DFT results

vdW-DF-C09 gives the (001) monoclinic GaBiO₃ surface (space group P2₁/c) (11.3-Å-thick slab) a CBM depth below vacuum of 2.74 eV.